## 6-coordinate surface site on α-AlF₃(01-12), ligand transfer F* + SiCl(CH3)3 → Cl* + SiF(CH3)3, which hands Cl to a top Al atom (originally bonded to 6 F), 1.92 nm² cell
r²SCAN+rVV10 results
remark: the product has a lower form
product-state length of the new Cl-Al bond: 2.39 angstrom